First-principles data

triclinic CsYCuBr6 in P1, triclinic by r2SCAN+U+rVV10 → volume 33.0 Å³ per atom
tetragonal TiCd in P4/nmm, tetragonal by r2SCAN meta-GGA → net moment 0.00 μB per atom
cubic CaLa7 in Fm-3m, cubic by r2SCAN meta-GGA → electrons per atom (filled shells, La 5d) 2.4, band centre from the Fermi level (filled shells, La 5d) -0.82 eV, electrons per atom (filled shells, La 4f) 0.1, band centre from the Fermi level (filled shells, La 4f) -0.52 eV
tetragonal W6MoCr in P4/mmm, tetragonal by r2SCAN meta-GGA → nearest neighbours (W–Cr) 2.70 Å, nearest neighbours (W–W) 2.70 Å, nearest neighbours (W–Mo) 2.73 Å